DFT results

## KAlTe2 [P42/m]
SCAN+rVV10 results
energy relative to the C2/c structure: 74.47 meV/atom

## alpha-silver antimony sulfide [C2/c], starting from the monoclinic Cc structure
PBEsol results
energy relative to the C2/c structure: 0.000 meV/atom